Crystal, Symmetry, Functional, Result
ZrNb2Sn, Cmcm, r²SCAN, principal component of the electric field gradient at the zirconium site 3.54 ×10²¹ V/m²; EFG asymmetry (Zr) 0.91; Zr quadrupolar coupling constant CQ (absolute value) 15.1 MHz; highest zero-field quadrupole resonance frequency of the Zr nuclei 4.04 MHz; principal component of the electric field gradient at the tin site -2.67 ×10²¹ V/m²; EFG asymmetry (Sn) 0.85
La2YRh, Cmcm, r²SCAN, principal component of the electric field gradient at the lanthanum site 9.55 ×10²¹ V/m²; EFG asymmetry (La) 0.11; La quadrupolar coupling constant CQ (absolute value) 47.6 MHz; highest zero-field quadrupole resonance frequency of the La nuclei 10.2 MHz; principal component of the electric field gradient at the yttrium site 6.64 ×10²¹ V/m²; EFG asymmetry (Y) 0.89
molybdenum diarsenide, "C2/m, No. 12", r²SCAN, principal component of the electric field gradient at the molybdenum site 5.57 ×10²¹ V/m²; EFG asymmetry (Mo) 0.81; Mo quadrupolar coupling constant CQ (absolute value) 2.96 MHz; highest zero-field quadrupole resonance frequency of the Mo nuclei 0.808 MHz
Cu2AgGeSe4, "I-42m, No. 121", r²SCAN, principal component of the electric field gradient at the germanium site -0.69 ×10²¹ V/m²; EFG asymmetry (Ge) 0.00; Ge quadrupolar coupling constant CQ (absolute value) 3.26 MHz; highest zero-field quadrupole resonance frequency of the Ge nuclei 0.544 MHz; principal component of the electric field gradient at the selenium site 27.5 ×10²¹ V/m²; EFG asymmetry (Se) 0.05
potassium rhodium nitride K2RhN2, "P-3m1, No. 164", r²SCAN, principal component of the electric field gradient at the nitrogen site 0.53 ×10²¹ V/m²; EFG asymmetry (N) 0.00; N quadrupolar coupling constant CQ (absolute value) 0.260 MHz; highest zero-field quadrupole resonance frequency of the N nuclei 0.195 MHz
calcium indium nitride CaIn2N2, "R-3m, No. 166", r²SCAN, principal component of the electric field gradient at the calcium site -0.75 ×10²¹ V/m²; EFG asymmetry (Ca) 0.00; Ca quadrupolar coupling constant CQ (absolute value) 0.739 MHz; highest zero-field quadrupole resonance frequency of the Ca nuclei 0.158 MHz; principal component of the electric field gradient at the indium site -2.64 ×10²¹ V/m²; EFG asymmetry (In) 0.00
Ta-Nb-W compound Ta3NbW, "C2/m, No. 12", r²SCAN, principal component of the electric field gradient at the niobium site -0.60 ×10²¹ V/m²; EFG asymmetry (Nb) 0.69; Nb quadrupolar coupling constant CQ (absolute value) 4.62 MHz; highest zero-field quadrupole resonance frequency of the Nb nuclei 0.740 MHz; principal component of the electric field gradient at the tungsten site -3.62 ×10²¹ V/m²; EFG asymmetry (W) 0.63
gadolinium americium oxide Gd6AmO12, "R-3, No. 148", r²SCAN, principal component of the electric field gradient at the gadolinium site -21.3 ×10²¹ V/m²; EFG asymmetry (Gd) 0.42; Gd quadrupolar coupling constant CQ (absolute value) 654 MHz; highest zero-field quadrupole resonance frequency of the Gd nuclei 336 MHz
sodium scandium chromium telluride Na3Sc3CrTe8, "R-3m, No. 166", r2SCAN+rVV10, principal component of the electric field gradient at the sodium site -0.25 ×10²¹ V/m²; EFG asymmetry (Na) 0.19; Na quadrupolar coupling constant CQ (absolute value) 0.637 MHz; highest zero-field quadrupole resonance frequency of the Na nuclei 0.321 MHz; principal component of the electric field gradient at the scandium site -0.83 ×10²¹ V/m²; EFG asymmetry (Sc) 0.74
Lu-Mn compound LuMn2, "Cmcm, No. 63", r²SCAN, principal component of the electric field gradient at the lutetium site -3.81 ×10²¹ V/m²; EFG asymmetry (Lu) 0.03; Lu quadrupolar coupling constant CQ (absolute value) 322 MHz; highest zero-field quadrupole resonance frequency of the Lu nuclei 68.9 MHz
Fe3Cr2VP6O24, "P1, No. 1", r2SCAN+U, principal component of the electric field gradient at the vanadium site 6.98 ×10²¹ V/m²; EFG asymmetry (V) 0.96; V quadrupolar coupling constant CQ (absolute value) 8.78 MHz; highest zero-field quadrupole resonance frequency of the V nuclei 1.70 MHz
IrSrSiN, "P4/nmm, No. 129", r²SCAN, principal component of the electric field gradient at the strontium site -1.72 ×10²¹ V/m²; EFG asymmetry (Sr) 0.00; Sr quadrupolar coupling constant CQ (absolute value) 12.7 MHz; highest zero-field quadrupole resonance frequency of the Sr nuclei 2.12 MHz; principal component of the electric field gradient at the silicon site -4.61 ×10²¹ V/m²; EFG asymmetry (Si) 0.00
KIn4Br5, I4/m, r2SCAN+rVV10, principal component of the electric field gradient at the potassium site 0.33 ×10²¹ V/m²; EFG asymmetry (K) 0.00; K quadrupolar coupling constant CQ (absolute value) 0.482 MHz; highest zero-field quadrupole resonance frequency of the K nuclei 0.241 MHz; principal component of the electric field gradient at the indium site 0.95 ×10²¹ V/m²; EFG asymmetry (In) 0.18
Nb2NiSe2S4, C2/m, r2SCAN+rVV10, principal component of the electric field gradient at the nickel site -8.45 ×10²¹ V/m²; EFG asymmetry (Ni) 0.24; Ni quadrupolar coupling constant CQ (absolute value) 33.1 MHz; highest zero-field quadrupole resonance frequency of the Ni nuclei 16.7 MHz; principal component of the electric field gradient at the niobium site 4.11 ×10²¹ V/m²; EFG asymmetry (Nb) 0.93
Y2TeSeS, "C2/m, No. 12", r2SCAN+rVV10, principal component of the electric field gradient at the tellurium site 2.74 ×10²¹ V/m²; EFG asymmetry (Te) 0.68; principal component of the electric field gradient at the selenium site 1.08 ×10²¹ V/m²; EFG asymmetry (Se) 0.43; principal component of the electric field gradient at the sulfur site 0.67 ×10²¹ V/m²; EFG asymmetry (S) 0.70
Na3In3CrO8, R-3m, r2SCAN+U, principal component of the electric field gradient at the sodium site -0.89 ×10²¹ V/m²; EFG asymmetry (Na) 0.06; Na quadrupolar coupling constant CQ (absolute value) 2.25 MHz; highest zero-field quadrupole resonance frequency of the Na nuclei 1.13 MHz; principal component of the electric field gradient at the indium site 8.50 ×10²¹ V/m²; EFG asymmetry (In) 0.10
Sr-In-Bi compound SrIn3Bi2, "C2/m, No. 12", r2SCAN+rVV10, principal component of the electric field gradient at the strontium site 0.93 ×10²¹ V/m²; EFG asymmetry (Sr) 0.96; Sr quadrupolar coupling constant CQ (absolute value) 6.89 MHz; highest zero-field quadrupole resonance frequency of the Sr nuclei 1.06 MHz
barium bismuth aluminum sulfide Ba2BiAlS5, "Pnma, No. 62", r2SCAN+rVV10, principal component of the electric field gradient at the barium site 2.64 ×10²¹ V/m²; EFG asymmetry (Ba) 0.95; Ba quadrupolar coupling constant CQ (absolute value) 15.1 MHz; highest zero-field quadrupole resonance frequency of the Ba nuclei 8.59 MHz; principal component of the electric field gradient at the bismuth site -46.1 ×10²¹ V/m²; EFG asymmetry (Bi) 0.43
TlMnP3O9, Pnma, r2SCAN+U, principal component of the electric field gradient at the thallium site -5.47 ×10²¹ V/m²; EFG asymmetry (Tl) 0.38; principal component of the electric field gradient at the manganese site 0.43 ×10²¹ V/m²; EFG asymmetry (Mn) 0.76; Mn quadrupolar coupling constant CQ (absolute value) 3.40 MHz; highest zero-field quadrupole resonance frequency of the Mn nuclei 0.936 MHz
sodium silver molybdenum oxide NaAgMoO4, "Pnma, No. 62", r²SCAN, principal component of the electric field gradient at the molybdenum site -4.43 ×10²¹ V/m²; EFG asymmetry (Mo) 0.43; Mo quadrupolar coupling constant CQ (absolute value) 2.36 MHz; highest zero-field quadrupole resonance frequency of the Mo nuclei 0.685 MHz
CuAs2O4, P42/mbc, r²SCAN, principal component of the electric field gradient at the copper site -12.8 ×10²¹ V/m²; EFG asymmetry (Cu) 0.11; Cu quadrupolar coupling constant CQ (absolute value) 68.0 MHz; highest zero-field quadrupole resonance frequency of the Cu nuclei 34.1 MHz; principal component of the electric field gradient at the arsenic site -26.6 ×10²¹ V/m²; EFG asymmetry (As) 0.01
AcO2H, "P21, No. 4", r²SCAN, principal component of the electric field gradient at the actinium site 11.8 ×10²¹ V/m²; EFG asymmetry (Ac) 0.76; principal component of the electric field gradient at the hydrogen site 4.05 ×10²¹ V/m²; EFG asymmetry (H) 0.05; H quadrupolar coupling constant CQ (absolute value) 0.280 MHz; highest zero-field quadrupole resonance frequency of the H nuclei 0.213 MHz
ZnTa4GeC2, "P-6m2, No. 187", r²SCAN, principal component of the electric field gradient at the zinc site -8.55 ×10²¹ V/m²; EFG asymmetry (Zn) 0.00; Zn quadrupolar coupling constant CQ (absolute value) 25.2 MHz; highest zero-field quadrupole resonance frequency of the Zn nuclei 7.57 MHz; principal component of the electric field gradient at the germanium site -11.4 ×10²¹ V/m²; EFG asymmetry (Ge) 0.00
In-Ga-Bi compound In2GaBi, "P4/mmm, No. 123", r2SCAN+rVV10, principal component of the electric field gradient at the indium site 3.60 ×10²¹ V/m²; EFG asymmetry (In) 0.25; In quadrupolar coupling constant CQ (absolute value) 67.2 MHz; highest zero-field quadrupole resonance frequency of the In nuclei 11.1 MHz; principal component of the electric field gradient at the gallium site 2.96 ×10²¹ V/m²; EFG asymmetry (Ga) 0.00
strontium gold telluride SrAu2Te2, "I41/amd, No. 141", r2SCAN+rVV10, principal component of the electric field gradient at the strontium site 2.93 ×10²¹ V/m²; EFG asymmetry (Sr) 0.00; Sr quadrupolar coupling constant CQ (absolute value) 21.6 MHz; highest zero-field quadrupole resonance frequency of the Sr nuclei 3.60 MHz; principal component of the electric field gradient at the tellurium site -28.1 ×10²¹ V/m²; EFG asymmetry (Te) 0.16
silver mercury selenide AgHgSe, "C2/m, No. 12", r2SCAN+rVV10, principal component of the electric field gradient at the silver site -18.0 ×10²¹ V/m²; EFG asymmetry (Ag) 0.14; principal component of the electric field gradient at the selenium site 12.8 ×10²¹ V/m²; EFG asymmetry (Se) 0.73
BaIrIn, P21/c, r²SCAN, principal component of the electric field gradient at the barium site 4.25 ×10²¹ V/m²; EFG asymmetry (Ba) 0.91; Ba quadrupolar coupling constant CQ (absolute value) 24.3 MHz; highest zero-field quadrupole resonance frequency of the Ba nuclei 13.7 MHz; principal component of the electric field gradient at the indium site -28.3 ×10²¹ V/m²; EFG asymmetry (In) 0.30
Mg-Pt-Ga compound Mg8PtGa2, "C2/m, No. 12", r²SCAN, principal component of the electric field gradient at the gallium site 3.02 ×10²¹ V/m²; EFG asymmetry (Ga) 0.69; Ga quadrupolar coupling constant CQ (absolute value) 12.5 MHz; highest zero-field quadrupole resonance frequency of the Ga nuclei 6.72 MHz
sodium scandium rhodium oxide Na3Sc2RhO6, "C2/m, No. 12", r²SCAN, principal component of the electric field gradient at the scandium site 1.89 ×10²¹ V/m²; EFG asymmetry (Sc) 0.03; Sc quadrupolar coupling constant CQ (absolute value) 10.0 MHz; highest zero-field quadrupole resonance frequency of the Sc nuclei 2.15 MHz; principal component of the electric field gradient at the rhodium site -3.99 ×10²¹ V/m²; EFG asymmetry (Rh) 0.03
CdAg2SiSe2S2, "Fmm2, No. 42", r²SCAN, principal component of the electric field gradient at the silver site 4.77 ×10²¹ V/m²; EFG asymmetry (Ag) 0.80; principal component of the electric field gradient at the cadmium site 8.70 ×10²¹ V/m²; EFG asymmetry (Cd) 0.23; principal component of the electric field gradient at the silicon site 0.51 ×10²¹ V/m²; EFG asymmetry (Si) 0.71
Fr2Rb2OAt2, I4/mmm, r2SCAN+rVV10, principal component of the electric field gradient at the oxygen site -1.19 ×10²¹ V/m²; EFG asymmetry (O) 0.00; O quadrupolar coupling constant CQ (absolute value) 0.739 MHz; highest zero-field quadrupole resonance frequency of the O nuclei 0.222 MHz; principal component of the electric field gradient at the astatine site -3.85 ×10²¹ V/m²; EFG asymmetry (At) 0.00
NaEuPd2Sn4, Amm2, r²SCAN, principal component of the electric field gradient at the sodium site -0.48 ×10²¹ V/m²; EFG asymmetry (Na) 0.51; Na quadrupolar coupling constant CQ (absolute value) 1.22 MHz; highest zero-field quadrupole resonance frequency of the Na nuclei 0.634 MHz; principal component of the electric field gradient at the europium site -7.74 ×10²¹ V/m²; EFG asymmetry (Eu) 0.97